DFT results

thenardite-type Cd2O4Si (1 1 1) surface / HSE06, as a correction to r2SCAN+rVV10 / ionization energy (HSE06) 6.23 eV / electron affinity (EA) from the HSE06 hybrid functional 2.98 eV
cation-ordered orthorhombic N2TiZn (1 0 0) surface, against: water / HSE06, as a correction to r2SCAN+rVV10 / ionization energy (HSE06) 5.25 eV / electron affinity (EA) from the HSE06 hybrid functional 1.71 eV
Ag3AsS4 (0 1 0) surface in Pmn21 / HSE06, as a correction to r2SCAN+rVV10 / ionization energy (HSE06) 6.27 eV / electron affinity (EA) from the HSE06 hybrid functional 4.56 eV
N11Si6Y3 (1 0 0) surface in P4bm / HSE06, as a correction to r2SCAN+rVV10 / ionization energy (HSE06) 5.63 eV / electron affinity (EA) from the HSE06 hybrid functional 1.33 eV
InNbO4 in P2/c, (010) surface / HSE06, as a correction to r2SCAN+rVV10 / ionization energy (HSE06) 7.95 eV / electron affinity (EA) from the HSE06 hybrid functional 3.11 eV
N3ScY2 (10-12) surface in P-3m1, atoms: as cut / HSE06, as a correction to r2SCAN / ionization energy (HSE06) 3.95 eV / electron affinity (EA) from the HSE06 hybrid functional 2.97 eV
GaAlN2 in P3m1, (10-10) surface / HSE06, as a correction to r2SCAN+rVV10 / ionization energy (HSE06) 6.53 eV / HSE06 electron affinity of the most stable surface 2.10 eV
GeRu (1 0 0) surface in P213 / HSE06, as a correction to r2SCAN+rVV10 (remark: about 0.4 eV more on a face of like energy) / ionization energy (HSE06) 4.56 eV / electron affinity (EA) from the HSE06 hybrid functional 3.95 eV